La2HfScGa4 (P4/mmm) was studied in revTPSS, where its DOS near E_F (about ±0.2 eV) equals 0.665 states/eV per atom.
Pd₄W (I4/m) (using the WNi₄ cell parameters) was studied in r²SCAN, where its DOS near E_F (about ±0.2 eV) equals 0.536 states/eV per atom.
PtMg₂Sr (Cmcm) was studied in v2-sregTM, where its DOS near E_F (about ±0.2 eV) equals 0.563 states/eV per atom.
Pr₅P₄S (Immm) was studied in PBEsol+U+SOC, where its DOS near E_F (about ±0.2 eV) equals 0.206 states/eV per atom, its largest atomic spin magnetic moment equals 1.881 Bohr magnetons and its largest orbital moment magnitude on any atom equals 1.498 Bohr magnetons.